We ran r²SCAN on Pb3V2O7 [I4/mmm, no. 139] and found that its density is 8.983 g/cm3, its mean distance to the closest neighbouring atom is 2.114 angstrom, its cell parameter a is 3.876 angstrom, its lattice parameter c is 20.56 angstrom and its mean distance between the Pb site and its first-shell neighbors is 2.718 angstrom.

We ran GGA-PBEsol on La3Si2 [P4/mbm, no. 127] and found that its density is 5.869 g/cm3, its mean distance to the closest neighbouring atom is 2.874 angstrom, its cell parameter a is 7.829 angstrom, its lattice parameter c is 4.366 angstrom and its mean distance between the La site and its first-shell neighbors is 3.184 angstrom. Measurements on it find a density of 5.633 g/cm³ (X-ray) and a = 7.87, c = 4.5 Å.

We ran r²SCAN on WCu3 [Fm-3m, no. 225] (-2.4% biaxial strain parallel to (001)) and found that its density is 12.34 g/cm3, its mean distance to the closest neighbouring atom is 2.542 angstrom, its smallest first-neighbour distance of copper is 2.542 angstrom, its longest Cu–neighbour distance in the first coordination sphere is 2.542 angstrom and its (001) out-of-plane strain is 5.004 %.

When TaNbTe [P4mm, no. 99] is calculated with r2SCAN+D3(BJ), the density is 10.42 g/cm3, the mean distance to the closest neighbouring atom is 2.864 angstrom, the cell parameter a is 3.461 angstrom, the lattice parameter c is 10.68 angstrom and the average Te-site bond length (5 nearest neighbors) is 2.888 angstrom.

We ran r²SCAN on Ca2YO3 [P-3m1, no. 164] and found that its density is 4.378 g/cm3, its mean distance to the closest neighbouring atom is 2.386 angstrom, its cell parameter a is 3.372 angstrom, its lattice parameter c is 8.360 angstrom and its average O-site bond length (6 nearest neighbors) is 2.394 angstrom.

We ran r²SCAN on Ti2CuAl4 [R-3m, no. 166] and found that its density is 4.114 g/cm3, its mean distance to the closest neighbouring atom is 2.667 angstrom, its cell parameter a is 4.353 angstrom, its lattice parameter c is 19.72 angstrom and its average Ti-site bond length (11 nearest neighbors) is 2.812 angstrom.

We ran r²SCAN on V2InN [R3m, no. 160] and found that its density is 7.376 g/cm3, its mean distance to the closest neighbouring atom is 2.230 angstrom, its cell parameter a is 2.977 angstrom, its lattice parameter c is 20.30 angstrom and its average V-site bond length (3 nearest neighbors) is 2.011 angstrom.

We ran r²SCAN on Cu3AuPd6 [C2] and found that its density is 11.90 g/cm3, its mean distance to the closest neighbouring atom is 2.683 angstrom, its cell parameter a is 4.691 angstrom, its b-axis lattice constant is 13.76 angstrom, its lattice parameter c is 4.686 angstrom and its conventional unit cell angle β is 108.8 degrees.

We ran r²SCAN on FeIr4Mg3 [P4/mmm, no. 123] and found that its density is 13.02 g/cm3, its mean distance to the closest neighbouring atom is 2.632 angstrom, its cell parameter a is 4.319 angstrom, its lattice parameter c is 6.136 angstrom and its average Mg-site bond length (8 nearest neighbors) is 2.661 angstrom.

When MnFe3N4 [Pc, no. 7] is calculated with r²SCAN, the density is 6.179 g/cm3, the mean distance to the closest neighbouring atom is 1.807 angstrom, the cell parameter a is 5.139 angstrom, the b-axis lattice constant is 5.985 angstrom, the lattice parameter c is 5.144 angstrom and the conventional unit cell angle β is 108.9 degrees.

We ran HSE on YInPbCl6 [P312, no. 149] and found that its density is 3.311 g/cm3, its mean distance to the closest neighbouring atom is 2.744 angstrom, its cell parameter a is 7.303 angstrom, its lattice parameter c is 6.770 angstrom and its average Y-site bond length (6 nearest neighbors) is 2.647 angstrom.

We ran r²SCAN on copper [Fm-3m, no. 225] (ε_[001] = -1.5%, uniaxial) and found that its density is 9.218 g/cm3, its mean distance to the closest neighbouring atom is 2.521 angstrom, its smallest first-neighbour distance of copper is 2.521 angstrom, its longest Cu–neighbour distance in the first coordination sphere is 2.548 angstrom and its mean lateral strain ε_lat is 0.634 %. In the lab, unstrained Cu (cubic, Fm-3m) shows a density of 8.93 g/cm³ (298 K).

We ran r²SCAN on RhPt3Cu2Al3 [Pmm2, no. 25] and found that its density is 10.27 g/cm3, its mean distance to the closest neighbouring atom is 2.459 angstrom, its cell parameter a is 4.136 angstrom, its b-axis lattice constant is 4.251 angstrom, its lattice parameter c is 8.243 angstrom and its average Rh-site bond length (10 nearest neighbors) is 2.579 angstrom.

When C10H5ClF2As2OS [P-1, no. 2] is calculated with rVV10, the density is 2.135 g/cm3, the mean distance to the closest neighbouring atom is 1.340 angstrom, the cell parameter a is 7.195 angstrom, the b-axis lattice constant is 8.672 angstrom and the lattice parameter c is 11.37 angstrom.

We ran HSE on La2ScInO6 [C2/m, no. 12] and found that its density is 6.493 g/cm3, its mean distance to the closest neighbouring atom is 2.145 angstrom, its cell parameter a is 10.03 angstrom, its b-axis lattice constant is 5.757 angstrom, its lattice parameter c is 5.753 angstrom and its conventional unit cell angle β is 124.8 degrees.

We ran r²SCAN on ReFeCoGe [F-43m, no. 216] and found that its density is 12.45 g/cm3, its mean distance to the closest neighbouring atom is 2.530 angstrom, its cell parameter a is 5.842 angstrom and its average Re-site bond length (8 nearest neighbors) is 2.530 angstrom.